Li3MgCo4O8 in P-1 was studied in r²SCAN+U, where its V/N equals 8.6 Å³/atom.

Tl2CdGeSe4 in I-42m was studied in r²SCAN+rVV10, where its V/N equals 26.9 Å³/atom.